Computed values

Task: estimate the PBEsol result for KNaPb2Br6 (space group R3) (+1.6% [1-100] uniaxial strain).
Answer: strain-induced change in total energy 0.341 meV/atom and applied uniaxial stress (σ > 0 for tension) 0.196 GPa

Q: What does PBEsol give for 4H-ZnS (space group P63mc) (+2% uniaxial strain along [11-20], other dimensions held)?
A: The strain-induced change in total energy is 2.982 meV/atom and the applied uniaxial stress (σ > 0 for tension) is 2.453 GPa.